DFT results

Within r²SCAN ΔSCF on r²SCAN+rVV10 geometries, a surface F atom (bonded to Hf, and to In of the adsorbate; 0.1 Å above the adsorbate-free surface's top heavy atom) beside intact adsorbed InMe3 on fluorinated monoclinic HfO2(-111), with 18.3 F per nm² (coverage 0.76 per nm²) (remark: its lab check passed, but had no case like this; the surface is metastable, as it has a lower form; partly dissociated, with a bond stretched by over 18%; at best metastable, as a reacted form is lower; a bond of the surface opens) is found to have a BE(F 1s) relative to E_vac of the surface prior to adsorption (single-line experimental calibration) of 692.12 eV.
Within r2SCAN, a Zn atom (bonded to 4 O; 3.30 Å from the defect) at an O vacancy with one H 4.3 Å away (charge -1; as H on metal; the missing O was bonded to 2 In and 2 Zn; the metals nearest to the vacant site are In at 1.7 Å, Zn at 1.9 Å, Zn at 2.0 Å, Zn at 2.6 Å and Zn at 3.3 Å) in amorphous In-Ga-Zn-O (In:Ga:Zn = 1:1:2) (remark: such values missed their lab check; a learned potential made the glass; it may ionize in a larger cell; metals trap two of the electrons, and in HSE06 such forms are almost never as stable as charge +1; includes a lasting rearrangement of the glass) is found to have a ⁶⁷Zn quadrupole coupling constant (C_Q) of -9.1 MHz and a quadrupole asymmetry parameter η of 0.47.
Al transport along the Σ9 (114) symmetric [1-10]-tilt grain boundary in face-centered cubic Cu was studied in r2SCAN (remark: this method missed its lab check; may depend on the cell's width), where its Al interstitial(cy) migration barrier along [22-1] equals 0.71 eV.
A vanadium interstitial defect in diamond-cubic Ge [Fd-3m] (at the measured lattice, charge +1, spin 2, about Td symmetry, nucleus: Ge with 4 Ge at 2.45 Å, 6.33 Å from the atom with the most spin, mean of 24 alike) was studied in DD-PBE0 on HSE06 geometries (remark: a mean over unlike nuclei or directions; the isotropic part lacks core polarization), where its isotropic hyperfine coupling A_iso of the ⁷³Ge nucleus equals -0.63 MHz and its anisotropic ⁷³Ge hyperfine coupling constant b (A∥ = a + 2b) equals -0.04 MHz.
defect complex of an oxygen vacancy and an added hydrogen atom near the a-HfO₂/a-Al₂O₃ heterointerface (1.9 Å into the amorphous HfO2 from interface 1) was studied in TASK (remark: one site in one model; a metastable level in HSE06; the passivant doesn't stay bonded at the defect; a nearby site is lower; a lower state of another sort isn't counted; includes a wider rearrangement of the stack; its depth differs with its charge; the same calculation in HSE06 missed its lab check), where its Et − Ev (+3/+2), a-HfO₂ equals 4.42 eV.
Within LAK on r²SCAN geometries, an O atom (bonded to 3 In and 1 Zn; 3.71 Å from the defect) at interstitial H (charge -1; as H on metal; nearest metals In at 1.9 Å, In at 2.0 Å, In at 2.8 Å, Zn at 3.0 Å and In at 3.2 Å) in a-In-Zn-O (cation ratio In:Zn = 5:1) (remark: such values missed their lab check; a learned potential made the glass; usually not the lowest form at this charge; includes a lasting rearrangement of the glass) is found to have a C_Q(¹⁷O) of 1.83 MHz.
Within HISS, Ga on As's site near the interface of Al2O3 on cation-terminated In0.5Ga0.5As(001) (7.9 Å into the In0.5Ga0.5As from interface 2, the lower cation-terminated (001) face of In0.5Ga0.5As against Al2O3, at a site bonded to 2 Ga + 2 In) (remark: one site in one model; the same calculation in HSE06 missed its lab check) is found to have an E(+1/0) − EV, with EV of In₀.₅Ga₀.₅As of 0.03 eV and an E(0/-1) − EV, with EV of In₀.₅Ga₀.₅As of 0.52 eV.
Within r2SCAN, an O atom (bonded to 4 Zn; 2.68 Å from the defect) at an O vacancy holding one H (charge -1; as H on metal; the missing O was bonded to 1 Ga and 3 Zn; nearest metals Zn at 1.3 Å, Ga at 1.7 Å, Zn at 2.0 Å, Zn at 2.1 Å and Zn at 3.2 Å) in a-Ga-Zn-O (cation ratio Ga:Zn = 1:2) (remark: not checked against measurements; a learned potential made the glass; it may ionize in a larger cell; metals trap two of the electrons, and in HSE06 such forms are almost never as stable as charge +1; without the cell's charged background, about 0.2 eV higher per unit of positive charge; with the core hole its sign may differ) is found to have an initial-state contribution to the O 1s binding energy shift from the average over O atoms in the defect-free film of -0.36 eV and an initial-state contribution to the O 1s binding energy shift, referenced to the same atom with no defect present of -0.49 eV.
a WS₂ multilayer of 6 layers in the AbA BcB CaC BcB CaC AbA stacking order (sites lettered from the bottom, anions in capitals) was studied in LDA (remark: not checked against measurements), where its VBM energy with the top-side vacuum level set to zero equals -5.371 eV and its conduction band edge Ec relative to the vacuum level on the upper side equals -4.452 eV.
a C vacancy near the interface of nitrided SiO2 on the polar faces of 4H-SiC (3.2 Å into the 4H-SiC from interface 2, the C face, (000-1), of 4H-SiC against nitrided SiO2, at a site bonded to 4 Si) was studied in HSE06 (remark: one site in one model; involves a charge that breaks a bond of the interface's own; this method missed its lab check), where its Fermi-contact term A_iso for Si-29, atom of highest spin density, q = -1 equals -443.0 MHz.
A Mn–N defect pair (Mn_Ga–Nᵢ) in wurtzite GaN (charge -1, spin 2, about Cs symmetry, nucleus: N with 1 N at 1.41 Å, 2 Ga at 1.85 to 2.02 Å and 1 Mn at 1.92 Å, part of the defect, 1.92 Å from the atom with the most spin, mean of 2 alike) was studied in HSE06, where its ¹⁴N isotropic hyperfine coupling constant equals -1.09 MHz, its axial part b of the ¹⁴N hyperfine interaction (A∥ = a_iso + 2b) equals -2.09 MHz, its quadrupolar coupling constant CQ for nitrogen-14 equals 3.61 MHz, its η equals 0.86, its N↑ − N↓ in the atom's Voronoi cell equals -0.115 electrons and its atomic s spin population ρs (PAW sphere) equals -0.004 electrons.
The band of the bend of OH bonded to Si (mixed with the Si-O stretch of OH bonded to Si; one mode per cell) at the reacting site before the step O-Hf(OMe)3* → O-HfH(OMe)2* + H2C=O (earlier: Hf(OMe)4 monomer binds at O-H and loses OMe as MeOH) on (101)-oriented alpha-cristobalite SiO₂ with 4.9 Q3 Si-OH surface sites per nm² (1.6 nm² cell) was studied in r²SCAN+rVV10 (remark: such values missed their lab check in r2SCAN+rVV10), where its harmonic frequency ω equals 900 1/cm.
Within rev-vdW-DF2, an ordered monolayer of the alkene C13H27N (Si-H* + R-CH=CH2 → Si-CH2CH2R*, R = 11-aminoundecyl) on hydrogen-terminated silicon (111) surface with a single hydrogen atom on every outermost silicon atom (3.13 molecules per nm², 2 per cell) (remark: this kind of calculation missed its lab check; such tilts were far too large) is found to have an average tail tilt angle from the surface normal of 58 deg.
One H2 molecule in amorphous As2Se3 (at one cell's lowest site, centred 2.9 Å from the nearest atom of the undisturbed glass, closest contact H to Se 2.87 Å) was studied in r²SCAN+rVV10 (remark: not checked against measurements; a learned potential made the glass), where its energy of solution from the gas phase (negative if energetically favourable) equals -0.05 eV and its ZPE correction to the solution energy equals 0.07 eV.
the reaction Ru(CH2CHCHCH2)(PhEt)* → Ru(cyclo[C(CH2CH2)CHCHCHCHCH])(CH2CHCHCH2)* + H* on Ru(10-15) precovered with 5.9 NH per nm² (1.69 nm² cell, PhEt: ethylbenzene) was studied in harmonic transition-state theory on r²SCAN+rVV10//rev-vdW-DF2 (remark: the same calculation in rev-vdW-DF2 missed its lab check on clean surfaces' barriers; the barrier may be far too high, as the path may not begin at the reactant's lowest pose; the layer rearranges into a higher form than its reference, and a lower one may exist; the search may have missed a lower arrangement of the layer; may be too fast, as any rise to the separated fragments isn't counted), where its log10 of the reactive uptake coefficient at 300 °C, excluding site blocking by the layer equals 0.0.
the aqueous protolytic equilibrium [Au(CH₃N₅)(OH)(H₂O)₂]²⁺ ⇄ [Au(CH₃N₅)(OH)₂(H₂O)]⁺ + H⁺ (ligand, in any protonation state: 5-aminotetrazolate) was studied in PBE0-D3(BJ)/SMD//B3LYP-D4 with no outer waters and a literature proton hydration energy (remark: the same calculation in ωB97M-V/SMD missed its lab check; the method's mean absolute error on like measurements is 4.1 log units), where its acid dissociation exponent at 25 °C equals -7.6.
Within RPBE on rescaled r²SCAN geometries, a free-standing 1.28 nm thick (0001) film of WC [P-6m2] (9 atomic layers, both faces W-terminated, with 6.8 Cl atoms/nm² adsorbed in an ordered layer on the top face) is found to have a N(EF) per atom of the conductor of 0.261 states/(eV atom).
Substitutional Fe (FeC) in diamond (C) (charge 0, atom: C with 3 C at 1.51 Å and 1 Fe at 1.74 Å, 1.7 Å from the defect) was studied in r²SCAN ΔSCF (remark: such values missed their lab check; one k-point can split like atoms by about 0.3 eV), where its change in carbon 1s binding energy from its perfect-crystal value equals -1.33 eV, its initial-state C 1s binding-energy shift with respect to the pristine crystal equals -1.04 eV and its final-state term of the C 1s CLS (referenced to the defect-free bulk) equals -0.29 eV.
the ligand exchange [WO(OH)₃(H₂O)₂] + C₆H₆O₂ → [WO(C₆H₄O₂)(OH)(H₂O)₂] + 2 H₂O in water (ligand, in any protonation state: catecholate) was studied in ωB97M-V/C-PCM//B3LYP-D4 with no outer waters (remark: not checked against measurements, and ωB97M-V/SMD's mean absolute error on binding constants is 9.3 log units), where its decadic logarithm of Keq at 25 °C equals 5.5.
The reaction Co(N2H4)* + 2 Cl* → Co vacancy + CoCl2(N2H4)(g) at a top Co atom (originally bonded to 5 Cl) on (10-14) CoCl₂ (1.49 nm² cell) was studied in rev-vdW-DF2//r²SCAN+rVV10 (remark: not checked against measurements), where its energy cost of releasing the etch product from the surface into the gas phase equals 2.05 eV.
adsorbed Al(CH₃)₂ on the Al-terminated γ-phase TiAl(110) slab with a preadsorbed Cl coverage of 8.8 nm⁻² (1.37 nm² cell) was studied in optB88-vdW//rev-vdW-DF2 (remark: the same calculation in rev-vdW-DF2 missed its lab check on clean surfaces; the surface itself rearranges; the layer rearranges into a lower form than its reference; the search may have missed a lower arrangement of the layer; may include a further rebuilding of the surface; the layer is metastable), where its formation energy w.r.t. Al(s) + CH₄(g) + H₂(g) equals 0.38 eV.
Within rev-vdW-DF2, the (Cp)* → CHCHCHCHCH* step on the Ir(100) surface (remark: not checked against measurements) is found to have a ΔEr (each adsorbed species calculated separately) of 0.34 eV.
An ordered monolayer of the thiol C8H18S (R-SH → RS* + H*, R = octyl, H* on a surface anion) on bare α-Al2O3(1-102) (4.11 molecules per nm², 1 per cell) was studied in BEEF-vdW on rev-vdW-DF2 geometries (remark: this kind of calculation missed its lab check; such changes were mostly too negative), where its vacuum level shift ΔE_vac on coating, excluding band bending equals 0.32 eV.
Within LAK on r²SCAN geometries, a Ga atom (bonded to 4 O; 3.64 Å from the defect) at an O vacancy with one H 4.0 Å away (charge -1; as H on metal; the missing O was bonded to 2 Ga and 2 Zn; the metals nearest to the vacant site are Ga at 1.3 Å, Zn at 1.8 Å, Zn at 2.1 Å, Zn at 3.2 Å and Zn at 3.4 Å) in amorphous Ga-Zn oxide (Ga:Zn = 1:1) (remark: such values missed their lab check; a learned potential made the glass; metals trap two of the electrons) is found to have a ⁷¹Ga quadrupole coupling constant (C_Q) of -17.1 MHz.